r2SCAN on HSE06 geometries gives a silicon dopant on a zirconium site neighboring an oxygen vacancy in baddeleyite (zirconia) (charge -1, spin 1/2, on the O site with 3 Zr at a mean 2.09 Å, about C1 symmetry, nucleus: O with 1 Si at 1.72 Å and 2 Zr at 2.11 to 2.15 Å, 1.72 Å from the atom with the most spin) a ¹⁷O NQCC of -2.37 MHz and an integrated spin magnetization in the atom's Voronoi volume of 0.029 electrons.
r2SCAN on HSE06 geometries predicts that Ag on Zn's site next to Na on Zn's site in wurtzite ZnO (space group P63mc) (charge -1, spin 1/2, about Cs symmetry, nucleus: O with 2 Zn at 1.92 Å, 1 Ag at 2.02 Å and 1 Na at 2.25 Å, 2.02 Å from the atom with the most spin) (remark: sensitive to the k-mesh) has a ¹⁷O NQCC of -4.79 MHz and an integrated spin magnetization in the atom's Voronoi volume of 0.249 electrons.
r2SCAN on HSE06 geometries gives a fluorine dopant on an oxygen site neighboring an oxygen vacancy in rutile germanium dioxide (charge 0, spin 1/2, about C2v symmetry, nucleus: O with 3 Ge at 1.87 to 1.98 Å, 1.98 Å from the atom with the most spin, mean of 2 alike) a ¹⁷O NQCC of 8.05 MHz and an integrated spin magnetization in the atom's Voronoi volume of 0.010 electrons.
r2SCAN on HSE06 geometries gives Cl on O's site next to Ga on Al's site in alpha-Al2O3 (space group R-3c) (charge 0, spin 1/2, about C1 symmetry, nucleus: O with 3 Al at 1.83 to 1.93 Å and 1 Ga at 1.98 Å, 1.98 Å from the atom with the most spin) (remark: this charge is never the stable one; the sign means little, as η is near 1) a ¹⁷O NQCC of 1.58 MHz.
PBEsol on HSE06 geometries predicts that a technetium dopant on a titanium site in tetragonal strontium titanate (space group I4/mcm, tetragonal) (charge +2, spin 1/2, about C1 symmetry, nucleus: O with 1 Tc at 1.87 Å, 1 Ti at 2.13 Å and 2 Sr at 2.73 to 2.75 Å, 1.87 Å from the atom with the most spin) (remark: some of the distortion may be the host's own; the sign means little, as η is near 1) has a ¹⁷O NQCC of 2.36 MHz.
DD-PBE0 on HSE06 geometries gives a vacancy of O next to interstitial H in ZrSiO4 (space group I41/amd) (charge -2, spin 1/2, about C1 symmetry, nucleus: O with 1 Si at 1.72 Å and 2 Zr at 2.11 to 2.23 Å, 3.81 Å from the atom with the most spin) (remark: the sign means little, as η is near 1) a ¹⁷O NQCC of -2.73 MHz.
r2SCAN on HSE06 geometries gives an yttrium dopant on a lanthanum site neighboring an oxygen vacancy in A-type lanthanum oxide (charge +1, spin 1/2, on the O site with 6 La at a mean 2.73 Å, about Cs symmetry, nucleus: O with 1 Y at 2.26 Å and 3 La at 2.37 to 2.50 Å, 3.65 Å from the atom with the most spin, mean of 2 alike) a ¹⁷O NQCC of -0.81 MHz and an integrated spin magnetization in the atom's Voronoi volume of 0.044 electrons.
r2SCAN on HSE06 geometries gives an indium dopant on a tin site neighboring a niobium dopant on a tin site in rutile tin dioxide (space group P4_2/mnm, tetragonal) (charge +1, spin 1/2, about Cs symmetry, nucleus: O with 2 Sn at 2.16 to 2.18 Å and 1 In at 2.28 Å, with the most spin) a ¹⁷O NQCC of -7.97 MHz and an integrated spin magnetization in the atom's Voronoi volume of 0.648 electrons.